Computed values

(0001)-oriented wurtzite Al0.75Sc0.25N between shorted (110)-oriented molybdenum electrodes, 8 cation planes thick, ordered alloy with zigzag chains of the rarer cation, bcc Mo strained to fit the film, abrupt single-domain model, at the interface that the polarization points away from / r2SCAN+rVV10 (remark: not checked against measurements; the electrode is strained by up to 6.3%) / number of contacts from film N to electrode Mo, normalized by interface area 20.9 per nm² / shortest distance from a film nitrogen atom to an electrode molybdenum atom 2.10 Å / interatomic distance averaged over N(film)···Mo(electrode) contacts 2.35 Å / number of contacts from film Al to electrode Mo, normalized by interface area 18.1 per nm² / shortest distance from a film aluminum atom to an electrode molybdenum atom 2.76 Å / interatomic distance averaged over Al(film)···Mo(electrode) contacts 2.98 Å
a shorted capacitor of wurtzite Al0.67Sc0.33N (0001) between Mo(110) electrodes, 10 cation planes thick, ordered alloy with zigzag chains of the rarer cation, bcc Mo strained to fit the film, abrupt single-domain model, at the interface that the polarization points toward / r2SCAN+rVV10 (remark: not checked against measurements) / number of contacts from film N to electrode Mo, normalized by interface area 1.2 per nm² / shortest distance from a film nitrogen atom to an electrode molybdenum atom 2.65 Å / interatomic distance averaged over N(film)···Mo(electrode) contacts 2.65 Å / number of contacts from film Al to electrode Mo, normalized by interface area 15.7 per nm² / shortest distance from a film aluminum atom to an electrode molybdenum atom 2.75 Å / interatomic distance averaged over Al(film)···Mo(electrode) contacts 2.94 Å